{"formula": "Ta2O5", "sg": "No. 59", "case": "at 20 GPa", "xc": "HSE06", "maximum first-shell Ta–neighbour separation r_max [Å]": 2.145, "volumetric strain [%]": -7.055}